DFT results

An O atom (neighbours Ga at 1.84 Å (which has 4 O), Ga at 1.87 Å (4 O), Zn at 1.97 Å (4 O)) in amorphous InGaZnO4 generated with a cooling rate of 3 K/ps (quenched sample no. 4, free of defects) was studied in r2SCAN (remark: not checked against measurements; a learned potential made the glass), where its initial-state O 1s core-level binding energy shift relative to the O average in the defect-free film equals 0.45 eV.